hydroxylated α-quartz SiO2(0001) (9.7 geminal silanols/nm²), etch step (*O)Si(OH)3 + H3PO4(g) → *OH + Si(OH)3(OPO(OH)2)(g) (H3PO4 breaking the last Si-O back bond; once the site has reacted with 1 H2O), 1.44 nm² supercell
functional: r2SCAN+rVV10
remark: charges from the smooth valence density
Bader charge of the reacting Si atom at the transition state: 3.24 e
Bader charge of the reacting H atom at the transition state: 0.67 e